Ag2CdSiSe2S2(001) in C2, terminated by half a layer of Cd over Se, from the bulk band edges by HSE06 -> ionization potential 6.0 eV